DFT results

compound & space group & system & theory & result & lab value \\
\hline
WTi3Si4 & Pm & -1% uniaxial strain along [100] & PBEsol & density of electronic states g(E) within roughly 0.2 eV on either side of the Fermi level 0.571 states/eV per atom; strain energy 1.396 meV atom⁻¹; uniaxial stress σ (positive in tension) -3.063 GPa & - \\
SrTl & Pm-3m & +1.2% biaxial strain in the (001) plane & PBE & density of electronic states g(E) within roughly 0.2 eV on either side of the Fermi level 0.574 states/eV per atom; mean Fermi speed 7.728 10⁵ m/s; strain energy 1.810 meV atom⁻¹; mean in-plane stress (negative in compression) 0.578 GPa & - \\
ordered Ta₀.₆Nb₀.₄C & R3̄m & (0001) biaxial strain, ε∥ = +1%, ε⊥ = 0 & r2SCAN & density of electronic states g(E) within roughly 0.2 eV on either side of the Fermi level 0.345 states/eV per atom; strain energy 5.126 meV atom⁻¹; mean in-plane stress (negative in compression) 7.503 GPa & - \\
PtB & Pnma & with the lattice vectors of CoB & PBEsol & density of electronic states g(E) within roughly 0.2 eV on either side of the Fermi level 0.214 states/eV per atom & - \\
VPtTe₄ & P2/m & - & r²SCAN+rVV10 & density of electronic states g(E) within roughly 0.2 eV on either side of the Fermi level 0.431 states/eV per atom; spin polarization near EF 24.11 %; max. atomic spin moment ms 1.867 μ_B & - \\
RuNiAl₂ & P4/mmm & biaxial ε∥ = +1.6%, (001) plane & LAK & density of electronic states g(E) within roughly 0.2 eV on either side of the Fermi level 0.315 states/eV per atom; mean Fermi speed 5.824 10⁵ m/s; strain energy 7.201 meV atom⁻¹; mean in-plane stress (negative in compression) 5.479 GPa & - \\
rock-salt TiN & Fm-3m & +1% biaxial strain in the (001) plane & SCAN & density of electronic states g(E) within roughly 0.2 eV on either side of the Fermi level 0.423 states/eV per atom; mean Fermi speed 7.105 10⁵ m/s & - \\
PbSiAs₂ & R3m & - & rev-vdW-DF2 & density of electronic states g(E) within roughly 0.2 eV on either side of the Fermi level 0.130 states/eV per atom & - \\
V₂SbPSe₆ & - & 2D form & revPBE & density of electronic states g(E) within roughly 0.2 eV on either side of the Fermi level 0.782 states/eV per atom; spin polarization near EF 99.53 %; max. atomic spin moment ms 1.866 μ_B & - \\
TiWAl₆ & P4/mmm & - & PW91 & density of electronic states g(E) within roughly 0.2 eV on either side of the Fermi level 0.350 states/eV per atom & - \\
Ag5InSn2 & Pmm2 & - & PBE & density of electronic states g(E) within roughly 0.2 eV on either side of the Fermi level 0.288 states/eV per atom & - \\
rock-salt NbC & Fm-3m & - & vdW-DF-cx & density of electronic states g(E) within roughly 0.2 eV on either side of the Fermi level 0.366 states/eV per atom; mean Fermi speed 8.081 10⁵ m/s & - \\
Ta₆AlSi & Pm3̄ & - & LDA & density of electronic states g(E) within roughly 0.2 eV on either side of the Fermi level 1.290 states/eV per atom & - \\
bcc Fe & - & biaxial ε∥ = +4.5%, (111) plane & revPBE & density of electronic states g(E) within roughly 0.2 eV on either side of the Fermi level 0.889 states/eV per atom; mean Fermi speed 4.053 10⁵ m/s; spin polarization near EF 36.41 %; max. atomic spin moment ms 2.289 μ_B & unstrained Fe (bcc, Im-3m): ordered moment = 2.22 μB (for Fe, polarised neutron diffraction) \\
Ag₃Cu₃Sn₂ & Pmm2 & [010]–[001] shear strain: +4.5% & PBE & density of electronic states g(E) within roughly 0.2 eV on either side of the Fermi level 0.284 states/eV per atom; strain energy 2.926 meV atom⁻¹; shear stress σs 1.201 GPa & - \\
CuNiSeTe & R3m & at a pressure of 12 GPa & PW91 & density of electronic states g(E) within roughly 0.2 eV on either side of the Fermi level 0.563 states/eV per atom; mean Fermi speed 5.417 10⁵ m/s & - \\